DFT results

hybrid DFT (HSE06) predicts that Cs2FeBrF6 in I4/mmm, #139 (antiferromagnetic order between adjacent (001) planes) has a calculated band gap of 3.00 eV.
r2SCAN+D3(BJ) predicts that C2HgN2 in I-42d, #122 has a hole mass (harmonic mean over directions) of 2.281 m_e.